According to EAM (force field), monoclinic Ag3 Ni1 Pd1 (P2/m, #10) has a bulk modulus K of 128 GPa.

At the MACE-MPA-0 (machine-learned potential) level, PbGe3 (R-3m) shows a bulk modulus K of 47 GPa.